Simulation summary

We ran r2SCAN with spin–orbit coupling on electrons in CIPS (CuInP2S6) in Cc and found that its Seebeck coefficient at 300 K and a carrier concentration of 1e+18 cm⁻³ is -371 μV/K, its Seebeck coefficient at 300 K and a carrier concentration of 1e+19 cm⁻³ is -185 μV/K, its Seebeck coefficient at 300 K and a carrier concentration of 1e+20 cm⁻³ is -58 μV/K and its Seebeck coefficient at 300 K and a carrier concentration of 1e+21 cm⁻³ is -38 μV/K.

When cobaltous carbonate (CoCO3) in Pnma (at a temperature of 600 K) is calculated with r2SCAN+U, the frequency at 50% cumulative lattice thermal conductivity for 100 nm grains is 98 1/cm and the frequency at 90% cumulative lattice thermal conductivity for 100 nm grains is 247 1/cm.

We ran r2SCAN and HSE06 on Li8TaO6 in P-1 and found that its highest LO frequency of the IR-active modes is 793 1/cm.

When LiAuI4 in P21/c is calculated with r2SCAN+rVV10, the largest phonon frequency in the Brillouin zone is 248 1/cm, the highest zone-center longitudinal optical phonon frequency is 248 1/cm, the phonon band center is 104 1/cm, the Debye temperature from the mean lattice vibrational frequency is 200 K, the largest gap in the vibrational density of states (VDOS) is 24 1/cm and the zero-point vibrational energy (ZPVE) is 19.4 meV atom⁻¹.

When Cu3Au-type Pt3Zn is calculated with r2SCAN, the Drude plasma energy is 6.6 eV, the rms electron speed at EF is 0.51 ×10⁶ m/s, the logarithmic moment ωln of the Eliashberg function is 11 meV, the root-mean-square phonon energy ħω_2 weighted by electron–phonon coupling is 13 meV, the EPC constant λ × second moment of the phonon energy ⟨ω²⟩ is 91 meV² and the phonon energy at which the cumulative electron-phonon coupling λ(ω) reaches half its total is 12 meV.

We ran r2SCAN+rVV10 on In6Se7 in P21/m and found that its first-neighbor distance r(In–Se) is 2.65 Å.

We ran r2SCAN with spin–orbit coupling on CaMg2SbAs in P3m1 (remark: The undoped crystal's own electrons and holes change the coefficient by 10 μV/K or more up to 10¹⁸ per cm³ at 900 K, and the second set's often at heavier doping and lower temperature too. Those values hang on the gap, and on giving electrons and holes the same relaxation time. r2SCAN usually makes a gap too narrow. HSE06 gives these bands a gap of 1.36 eV) and found that its number density of carriers of each sign without doping at 600 K is 6.5e+14 cm⁻³ and its number density of carriers of each sign without doping at 900 K is 6.2e+16 cm⁻³.

We ran r2SCAN and HSE06 on CaTiIrO6 in P-31c (remark: has imaginary modes) and found that its ε_inf is 5.77, its n is 2.40, its birefringence δ is 0.690, its sub-bandgap reflectance is 0.170, its electronic contribution to the polarizability is 16.7 Å³ per formula unit and its highest LO frequency of the IR-active modes is 735 1/cm.